With r²SCAN, we obtain for Mn₅TiGe₂ [P4̄m2, no. 115] (external pressure of 12 GPa) (remark: doubtful) a unit-cell parameter a of 4.597 Å, a cell parameter along the c axis of 4.473 Å, a density ρ of 8.220 g/cc, a mean NN distance of 2.316 Å and a mean distance between the Mn site and its first-shell neighbors of 2.630 Å. Calculations on chalcopyrite magnesium silicon diphosphide with GGA-PBEsol yield a direction-averaged hole mass m_h (harmonic mean) of 0.340 m_0. With PET-OMat-S (machine-learned potential), we obtain for BeK₄AsP [R3m, no. 160] a formation energy from the elements of -0.40 eV/atom. With B1WC, we obtain for baria [Pm3̄m, no. 221] (keeping the SrO lattice) a calculated smallest valence-to-conduction band gap at the same k-point of 2.788 eV. Experimentally, unstrained BaO (NaCl type, Fm-3m) has a smallest direct gap of 3.98 eV (single crystal, 2 K, direct gap at X point).